Computed values

1. GaAu$_2$Mg (P6$_3$/mmc, no. 194), (10$\bar{1}$0) face, 11.4 Å film: r²SCAN density of electronic states g(E) within roughly 0.2 eV on either side of the Fermi level 0.335 states/eV per atom
2. Bi$_2$Zr$_6$Mg (P$\bar{6}$2m, no. 189), (10$\bar{1}$0) face, 20.2 Å film: PBEsol density of electronic states g(E) within roughly 0.2 eV on either side of the Fermi level 0.939 states/eV per atom
3. PtAu5 (Cmmm), (010) surface, 6.0 Å film: r2SCAN+SOC density of electronic states g(E) within roughly 0.2 eV on either side of the Fermi level 0.303 states/eV per atom
4. Ni$_2$Fe$_7$ (P$\bar{3}$m1, no. 164), (0001) face, 7.3 Å film: r²SCAN density of electronic states g(E) within roughly 0.2 eV on either side of the Fermi level 0.709 states/eV per atom, spin polarization P close to the Fermi level -54.13 %, largest local magnetic moment (spin contribution) 2.994 Bohr magnetons
5. CuRu$_2$Sc$_3$ (P4/mmm, no. 123), (110) face, 9.1 Å film: HSE06 (remark: doubtful) density of electronic states g(E) within roughly 0.2 eV on either side of the Fermi level 0.511 states/eV per atom
6. Co4PdAl5 (P4/mmm): HSE06 density of electronic states g(E) within roughly 0.2 eV on either side of the Fermi level 0.123 states/eV per atom
7. AgTi$_2$Zr$_3$ (P4/mmm, no. 123), (110) face, 10.8 Å film: HSE06 density of electronic states g(E) within roughly 0.2 eV on either side of the Fermi level 0.955 states/eV per atom
8. Ir$_2$Zr$_2$La (I4/mmm, no. 139), (100) face, 6.8 Å film: HSE06 density of electronic states g(E) within roughly 0.2 eV on either side of the Fermi level 0.797 states/eV per atom
9. GaCu$_2$La$_2$ (P4/mbm, no. 127), (101) face, 7.0 Å film: r2SCAN+D4 density of electronic states g(E) within roughly 0.2 eV on either side of the Fermi level 0.706 states/eV per atom
10. Zn$_2$Ag$_2$La (I4/mmm, no. 139), (100) face, 4.3 Å film: LDA density of electronic states g(E) within roughly 0.2 eV on either side of the Fermi level 0.919 states/eV per atom
11. Pd$_3$ScCa$_2$, thin film exposing the (101) face, about 10 Å thick (on the ordered crystal's own axes), with La for the outermost Ca: MVS density of electronic states g(E) within roughly 0.2 eV on either side of the Fermi level 0.678 states/eV per atom
12. Ni$_2$Y$_2$Te (P$\bar{6}$m2, no. 187), (11$\bar{2}$0) face, 6.0 Å film: HSE06 density of electronic states g(E) within roughly 0.2 eV on either side of the Fermi level 0.388 states/eV per atom
13. AuBa$_2$ (Fd$\bar{3}$m, no. 227), (110) face, 11.6 Å film: v2-sregTM density of electronic states g(E) within roughly 0.2 eV on either side of the Fermi level 0.833 states/eV per atom
14. Pd$_2$Te (I4/mmm, no. 139): rev-vdW-DF2 density of electronic states g(E) within roughly 0.2 eV on either side of the Fermi level 0.486 states/eV per atom, Fermi velocity averaged over the Fermi surface 7.462 10⁵ m/s
15. ScNdGe (I4/mmm, no. 139): WC density of electronic states g(E) within roughly 0.2 eV on either side of the Fermi level 5.254 states/eV per atom, spin polarization P close to the Fermi level 92.25 %, largest local magnetic moment (spin contribution) 3.437 Bohr magnetons
16. Sn$_3$HgSbAs (P2$_1$/m, no. 11), (010) face, 4.1 Å film: PBEsol (remark: doubtful) density of electronic states g(E) within roughly 0.2 eV on either side of the Fermi level 0.296 states/eV per atom
17. WTa$_2$ (I4/mmm, no. 139), (001) face, 19.5 Å film: HSE06 density of electronic states g(E) within roughly 0.2 eV on either side of the Fermi level 0.625 states/eV per atom
18. MnPt2Cu6 (C2/m), (100) surface, 10.5 Å film: HSEsol (remark: not the ground state) density of electronic states g(E) within roughly 0.2 eV on either side of the Fermi level 0.271 states/eV per atom, spin polarization P close to the Fermi level -3.16 %, largest local magnetic moment (spin contribution) 4.231 Bohr magnetons
19. cobalt ditelluride (CoTe$_2$) (C2/m, no. 12), (110) face, 10.0 Å film: HSE06 density of electronic states g(E) within roughly 0.2 eV on either side of the Fermi level 0.267 states/eV per atom
20. barium disilicide (BaSi$_2$), thin film exposing the (010) face, about 8 Å thick, with Sr for the outermost Ba: SCAN+rVV10 density of electronic states g(E) within roughly 0.2 eV on either side of the Fermi level 0.503 states/eV per atom
21. Sn$_2$V (P6$_4$22, no. 181), (0001) face, 9.7 Å film: PBEsol (remark: doubtful) density of electronic states g(E) within roughly 0.2 eV on either side of the Fermi level 0.957 states/eV per atom, spin polarization P close to the Fermi level 13.95 %, largest local magnetic moment (spin contribution) 2.196 Bohr magnetons
22. AgInBi (Immm), (001) surface, 17.6 Å film: HSE06 (remark: doubtful) density of electronic states g(E) within roughly 0.2 eV on either side of the Fermi level 0.362 states/eV per atom
23. Sc4HfAl2 (R-3m), (0001) surface, 7.3 Å film: MS1 density of electronic states g(E) within roughly 0.2 eV on either side of the Fermi level 1.454 states/eV per atom
24. HfZr4Zn5 (P4/mmm), (110) surface, 9.3 Å film: PBEsol density of electronic states g(E) within roughly 0.2 eV on either side of the Fermi level 0.935 states/eV per atom